PBEsol run on Ga6N3P2As in P3m1 finished: electronic density of states near the Fermi level (within about 0.4 eV) = 0.082 states/eV per atom